Simulation summary

1. BaSrMgAs2 in Cmc21: PBEsol formation enthalpy -1.09 eV/atom
2. BiIMgSr in R-3m, No. 166: r2SCAN+D3(BJ) formation enthalpy -1.30 eV/atom
3. Rb2NiS2 in Immm: BLYP formation enthalpy -0.86 eV/atom
4. Ge2Ni3Zr in P6_3/mmc, No. 194: LDA (remark: doubtful: it includes the strain energy of another functional's geometry) formation enthalpy -0.54 eV/atom
5. MoSe3TaTe in Cm, No. 8, 2D sheet, 1L: rVV10 formation enthalpy -0.46 eV/atom
6. GaTeY2 in R-3m, No. 166: r²SCAN formation enthalpy -1.14 eV/atom
7. MnRhSe4 in P2/m, No. 10: r2SCAN+rVV10 formation enthalpy -0.56 eV/atom
8. C4Hf2TaV in R-3m, No. 166: PET-OMAD-S (machine-learned potential) formation enthalpy -0.81 eV/atom
9. Fe4S3Sb4Se in P1, No. 1: MACE-MPA-0 (machine-learned potential) formation enthalpy -0.33 eV/atom
10. Ni3AuSb8 in R-3: PBEsol formation enthalpy -0.19 eV/atom
11. LaPd3Sn in Imma, No. 74: r²SCAN formation enthalpy -0.72 eV/atom
12. Au4Cs6KP4Rb in Cm, No. 8: PBEsol+D3(BJ) (remark: doubtful: it includes the strain energy of another functional's geometry) formation enthalpy -0.44 eV/atom
13. RuAl2 in I4/mmm: HSE06 formation enthalpy -0.88 eV/atom
14. MgAg2In in Fm-3m: r²SCAN formation enthalpy -0.16 eV/atom
15. Cr8Sn in I4/mmm, No. 139: PET-OMat-S (machine-learned potential) formation enthalpy 0.15 eV/atom
16. barium hexafluorozirconate in Cmme, No. 67: LDA (remark: doubtful: it includes the strain energy of another functional's geometry) formation enthalpy -4.08 eV/atom
17. InMnVF6 in P312: r2SCAN+rVV10 (remark: doubtful: it includes the strain energy of another functional's geometry) formation enthalpy -2.77 eV/atom
18. Bi2O12S3 in C2/c, No. 15: HSE06 formation enthalpy -1.39 eV/atom [experiment: Bi2O12S3 (phase not stated): formation enthalpy = -2544.3 kJ/mol (298 K)]
19. monoclinic lanthanum oxyorthosilicate: r2SCAN+rVV10 (remark: doubtful: it includes the strain energy of another functional's geometry) formation enthalpy -3.65 eV/atom
20. AlCY in Cmcm, No. 63: PET-OMAD-S (machine-learned potential) formation enthalpy -0.45 eV/atom
21. C2S2Ti3Zr in P3m1, No. 156: LDA (remark: doubtful: it includes the strain energy of another functional's geometry) formation enthalpy -1.49 eV/atom
22. Cl4Cs2F2Ge in I4/mmm, No. 139: r2SCAN+SOC (remark: doubtful: it includes the strain energy of another functional's geometry) formation enthalpy -2.09 eV/atom
23. Ca8PdAu5Zn2 in Fmm2: HSE06 (remark: doubtful: it includes the strain energy of another functional's geometry) formation enthalpy -0.63 eV/atom
24. AlGa2InP3Sb in Pm, No. 6: r²SCAN formation enthalpy -0.41 eV/atom
25. CuH2K in C2/m, No. 12: MACE-MPA-0 (machine-learned potential) formation enthalpy -0.20 eV/atom
26. Br2Cs4O in I4/mmm, No. 139: LDA (remark: doubtful: it includes the strain energy of another functional's geometry) formation enthalpy -1.67 eV/atom
27. NaFeP in P4/nmm: r2SCAN+rVV10 (remark: doubtful: it includes the strain energy of another functional's geometry) formation enthalpy -0.40 eV/atom
28. TiPd7Cu4 in P-3m1: HSE06 (remark: doubtful: it includes the strain energy of another functional's geometry) formation enthalpy -0.33 eV/atom
29. AuInSc in P6_3/mmc, No. 194: PET-OMat-S (machine-learned potential) formation enthalpy -0.63 eV/atom
30. CdCu2Mg2PtY3 in Amm2, No. 38: rSCAN (remark: doubtful: it includes the strain energy of another functional's geometry) formation enthalpy -0.49 eV/atom
31. HfSe6SnTa in Cm, No. 8: PET-OMAD-S (machine-learned potential) (remark: doubtful: it includes the strain energy of another functional's geometry) formation enthalpy -0.80 eV/atom
32. Mo2RuTi2 in I4/mmm, No. 139: r²SCAN formation enthalpy -0.46 eV/atom